Simulation summary

2H-MoSe2 (P63/mmc) substitutionally doped with nitrogen to 6.7×10²⁰ cm⁻³ (2.08% of the selenium sites), bulk layered crystal, periodic array of neutral dopants, at the undoped r2SCAN+rVV10 lattice, no spin-orbit coupling
functional: LAK on r2SCAN+rVV10 geometries
remark: not checked against measurements; its carriers are neither clearly free nor bound
total magnetic moment per dopant: 0.79 Bohr magnetons
local magnetization on N: 0.14 Bohr magnetons
moment carried by the atoms neighbouring nitrogen: 0.04 Bohr magnetons

2H-WSe2 (P63/mmc) substitutionally doped with rhenium to 6.7×10²⁰ cm⁻³ (4.17% of the tungsten sites), bulk layered crystal, periodic array of neutral dopants, at the undoped r2SCAN+rVV10 lattice, site symmetry mm2, no spin-orbit coupling
functional: LAK on r2SCAN+rVV10 geometries
remark: not checked against measurements; another form is close in energy, and other methods may prefer it
total magnetic moment per dopant: 1 Bohr magnetons
local magnetization on Re: 0.58 Bohr magnetons
moment carried by the atoms neighbouring rhenium: 0.06 Bohr magnetons

4H-SiC (P63mc) with In on 2.78% of the Si sites (1.3×10²¹ cm⁻³), periodic array of neutral dopants, site beside 4 C (hexagonal), at the undoped r2SCAN lattice, site symmetry 3m, no spin-orbit coupling
functional: LAK on r2SCAN geometries
remark: not checked against measurements; another form is close in energy, and other methods may prefer it; its carriers are neither clearly free nor bound
total magnetic moment per dopant: 0.93 Bohr magnetons
local magnetization on In: 0.09 Bohr magnetons
moment carried by the atoms neighbouring indium: 0.30 Bohr magnetons

N-doped Si3Ge (P-4m2, 1.5×10²¹ cm⁻³, 12.5% of Ge sites substituted), ordered alloy, periodic array of neutral dopants, at the undoped r2SCAN lattice, site symmetry m, no spin-orbit coupling
functional: HSE06 on r2SCAN geometries
remark: not checked against measurements; another form is close in energy, and other methods may prefer it
total magnetic moment per dopant: 1 Bohr magnetons
local magnetization on N: 0.05 Bohr magnetons
moment carried by the atoms neighbouring nitrogen: 0.23 Bohr magnetons